At the r2SCAN+rVV10 level, the reaction Ru(tmm)(CO)3 → Ru(tmm)(CO)2* + CO* (Ru(tmm)(CO)3 = tricarbonyl(trimethylenemethane)ruthenium) at a full inhibitor layer of butylphosphonic acid (bound by BuPO3H2 → PC4H10O3* + ½ H2; 5.7 per nm²) on bare Ru(0001) slab (in-plane cell area 1.57 nm²) (remark: not checked against measurements; a structure isn't fully relaxed; a surface atom is drawn up, over an unknown barrier; from a constrained structure, not a true saddle; other bonds change too; the reference layer relaxed to a lower form) shows a transition-state energy (relative to the separated reactants) of 5.81 eV, an activation barrier (from the adsorbed state) of 6.21 eV and a shift of the transition-state energy by the inhibitor (inhibited less uninhibited surface, each at its best site) of 9.74 eV.

At the LAK ΔSCF on r2SCAN geometries level, a Zn atom (neighbours O at 1.90, 1.98 and 2.03 Å; H at 1.82 Å; nearest metal Zn at 3.02 Å; 1.82 Å from the defect) at an O vacancy holding one H (charge +1; as H on metal; the missing O was bonded to 2 In and 2 Zn; nearest metals Zn at 1.8 Å, Zn at 1.9 Å, In at 2.0 Å, In at 2.6 Å and In at 3.7 Å) in In-Ga-Zn oxide (amorphous, 4:2:3 metal atomic ratio) (remark: not checked against measurements; a learned potential made the glass; without the cell's charged background, about 0.2 eV higher per unit of positive charge) shows a core-level Zn 2p binding-energy shift (relative to its element's mean in the defect-free film) of 0.33 eV.

At the G0W0@r2SCAN + r2SCAN relaxation energies level, As in an interstitial position in Dy₂O₃ (Ia-3) (remark: a lower state may be missing; the host's gap may be too narrow; a doubtful quasiparticle; not converged with the cell's size; not checked against measurements; 4f levels left out) shows a transition level above valence band (+1/-1) of 3.73 eV.

At the r2SCAN level, hydrogen at the Σ9 (221)[1-10] symmetric tilt grain boundary in fcc rhodium (preferred segregation site, areal solute density 1/0.87 nm⁻²) shows a shortest H-Rh distance from the solute of 1.86 Å, a Bader charge of the H solute of -0.09 e and a Voronoi volume of the H solute of 10.1 Å³.

At the r2SCAN level, D022 Al3Hf(112) with one adsorbed H atom per cell (116 Å² surface cell) shows a mean Al-H bond length between added atoms and the substrate of 1.84 Å and a mean Hf-H bond length between added atoms and the substrate of 1.95 Å.

According to PBE0-D3(BJ)/SMD//B3LYP-D4 with no outer waters, the addition of one C₆H₄NO₂⁻ ligand to [Cu(H₂O)₄]⁺ in water to form neutral [Cu(C₆H₄NO₂)(H₂O)] with loss of 3 H₂O (ligand, in any protonation state: picolinate) (remark: the same calculation in ωB97M-V/SMD missed its lab check; the method's mean absolute error on like measurements is 8.8 log units; a structure keeps a stray imaginary mode) has a log10 of the binding constant at 25 °C of 12.6.

At the harmonic transition-state theory on RPBE//rev-vdW-DF2 level, Si₂H₆* → SiH₃SiH₂* + H* on Si-terminated HfSi(210) (b < c < a) shows a log10 of the forward rate constant in s⁻¹ (200 °C) of 11.5, a log10 of the forward rate constant in s⁻¹ (300 °C) of 11.9, a log10 of the forward rate constant in s⁻¹ (400 °C) of 12.1, a log10 of the backward rate constant in s⁻¹ (300 °C, per site at unit coverages) of 8.7 and a log10 of the reaction probability per collision from the gas (300 °C) of -0.3.

At the RPBE on r2SCAN+rVV10 geometries level, the short-circuited W(110)/Pca2_1-Hf₀.₅Zr₀.₅O₂(001)/W(110) heterostructure (8 cation planes thick, ordered alloy, bcc W strained to fit the film, abrupt single-domain model, polarization counted from cubic fluorite, with La in place of all the outermost cations and 1/2 O removed for each outermost cation at its top interface, at the bottom electrode) (remark: the same calculation in r2SCAN+rVV10 missed its lab check; includes any change in the interface's bonding) shows a change in the electron barrier on polarization switching (pointing away from the electrode minus toward it) of -0.39 eV.

According to HSE06, a Si atom (bonded to 2 O at 1.57 to 1.65 Å and 2 C at 1.87 Å; 0.8 Å into the 3C-SiC from the interface) in a stack of SiO2 on 3C-SiC(001) (remark: one small model of the interface) has an intrinsic-atomic-orbital (IAO) charge of Si (ground state) of 1.50 e.

According to rev-vdW-DF2, CHCHCH on Al-terminated θ-CuAl₂(001) has a net Bader charge on the adsorbate of -2.25 e, a work function change on adsorption (one adsorbate per 1.46 nm²) of -0.18 eV and a highest harmonic wavenumber of the adsorbate of 2969 cm-1.

At the r2SCAN+rVV10 level, a vacuum-separated HfO₂ (001) slab containing 12 cation planes and constructed from the non-centrosymmetric orthorhombic structure (space group Pca2_1) (P ∥ c, F⁻(ads) on the P+ face and substitutional F_O on the P− face, 1 of each per 26 Å² cell) (remark: not checked against measurements) shows a surface stress along the cell's 5.01 Å edge (positive if tensile) of 2.19 N/m, a surface stress perpendicular to the cell's 5.01 Å edge (positive if tensile) of -0.34 N/m and a magnitude of the shear surface stress along the cell's 5.01 Å edge of 2.58 N/m.

According to r2SCAN on r2SCAN+rVV10 geometries, a C atom (in C2H6N; bonded to 3 H and N; one of 2 alike) of the adsorbed product of the step Ta(NMe2)5 → Ta(NMe2)4* + NMe2* on bare Mo(110) (coverage 0.89 per nm²) (remark: the product may have lower forms) has a Bader charge of C (ground state) of 0.37 e, a Bader charge of C (with the core hole, counting its charge) of -0.76 e, an adsorbate's gain of Bader electrons with the core hole (which overstates the charge transfer) of 0.62 and a range of the initial-state C 1s shifts over the like atoms (highest less lowest) of 0.28 eV.

According to DLPNO-CCSD(T)/CBS//B3LYP-D4 plus ωB97M-V/SMD solvation, aqueous-phase Si–O bond scission by HF + H₃O⁺ in the SiO₂ model cluster Si(OSiH₃)(OH)F-OSiH₃ (1 M pre-complexed etchant, +3 explicit H2O, associative route) (remark: this method missed its lab check) has a Gibbs energy barrier at 25 °C (largest rise from the reactants or any minimum reached first) of 62.4 kJ/mol and a log10 of the Eyring rate per bond in s⁻¹ (25 °C, 1 mol/L of preassociated etchant) of 1.9.

According to B3LYP-D4/C-PCM, the second intermediate in the aqueous cleavage of the Si-O bond of Si(OSiH3)2F-OSiH3 (a cluster model of SiO2) by water (helped by NH4⁺) (3 further explicit waters, etchant at 1 mol/L, associative path; at this point: adduct) has a Si-O distance (bond to the leaving group) of 1.769 Å.

At the r2SCAN-D4/SMD//B3LYP-D4 level, Y-O bond breaking by H₂O₂(aq), without O-O scission, in Y₂O₃ modeled as an YF₂(H₂O)-OY(OH)₂(H₂O) cluster (3 added explicit waters, c(etchant) = 1 mol/L, via initial addition of the new group to the metal) (remark: this method missed its lab check; the change with temperature is unreliable; the metal has fewer neighbors than in many solids, so may react far more easily than its film; the metal may hold too few waters; ωB97M-V's barriers on metals are below measured ones; forms with a further bridge, which can be much lower, were left out) shows a log10 of the Eyring rate per bond in s⁻¹ (80 °C, 1 mol/L of etchant) of 7.6.

At the ωB97M-V//ωB97X-D3(BJ) level, the gas-phase dissociative electron attachment e⁻ + SnH2(NHMe2) → SnH(NHMe2) + H⁻ (remark: not checked against measurements) shows a thermochemical threshold energy at 0 K of 2.03 eV.